{"compound": "Sc6CoCu5", "space_group": "Immm", "method": "r²SCAN", "ΔHf [eV atom⁻¹]": -0.27}
{"compound": "Ru4Rh2Pt3", "space_group": "C2/m", "method": "r²SCAN", "ΔHf [eV atom⁻¹]": -0.01}
{"compound": "Cs2CO3", "space_group": "P21/c", "method": "r²SCAN", "C-site Vzz [×10²¹ V/m²]": 2.98, "ηQ(C)": 0.05}
{"compound": "EuZn2Ge2", "space_group": "I4/mmm", "method": "r²SCAN", "product of resistivity and electron mean free path along the least favourable axis [×10⁻¹⁶ Ω m²]": 25.4, "transport spin polarization [%]": 3}